compound  space group  method  imaginary part of the interband dielectric function at 3 eV  imaginary part of the interband dielectric function at 5 eV
La$_2$Mg$_4$NiCu  #38  r2SCAN  9.2  4.9